Computed values

PBEsol predicts that CuIrRuW (Pmmm) has a Poisson's ratio (Hill average) of 0.324, a longitudinal speed of sound in a polycrystal of 5.340 km/s, a transverse speed of sound in a polycrystal of 2.725 km/s and an elastic Debye temperature of 380.4 K. r2SCAN gives GaZnTiZr (I-4m2) a volume of 16.9 Å³ per atom.